Calculated properties

| Compound | Space group | System | Method | Result | measured |
|---|---|---|---|---|---|
| B₆Ir₂W | Cmcm | - | r2SCAN meta-GGA | E_f -0.2 eV per atom | - |
| Mn₂O₃Sr | Cmc2₁ | - | r2SCAN+U, at 300 K with vibrations | V(300 K) from r2SCAN+U including phonons 15.46 Å^3/atom | - |
| DyGaSn | P63/mmc | (10-13) surface | r2SCAN meta-GGA | surface formation energy 0.6 J m-2 | - |
| Li₂NiPt₃(101̄0) slab | P6̄2m | - | r2SCAN meta-GGA | surface formation energy 1.6 J m-2 | - |
| BaSn2Te3 | P-3m1 | - | r2SCAN+rVV10 | D_calc 5.89 g/cc; E_compound − E_competing phases 62 meV/atom; crystal binding energy relative to isolated atoms 3.61 eV per atom | - |
| FeKO₆Pt₂ | P3̄1m | - | r2SCAN+U | E_f -1.2 eV per atom | - |
| cadmium telluride (CdTe) | Pa3̄ | - | r2SCAN+rVV10 | D_calc 6.34 g/cc; E_compound − E_competing phases 58 meV/atom; crystal binding energy relative to isolated atoms 2.36 eV per atom | CdTe (F-43m): cohesive energy 2.2 eV per atom; CdTe (zinc blende, F-43m): density 5.8 g/cm³ |
| Lu3AlO6 | Ia-3 | - | MPB, on r2SCAN with the gap of HSE06 | lower wavelength bound of a waveguide's anomalous-dispersion regime 581 nm | - |